{"compound": "rhombohedral ZnInAsSe", "space_group": "R3m, #160", "method": "AFQMC on the volume (with the RPA's size correction)", "AFQMC atomic volume [Å^3/atom]": 25.58, "ΔV/V (AFQMC − DFT) [%]": 0.3, "AFQMC bulk modulus [GPa]": 64}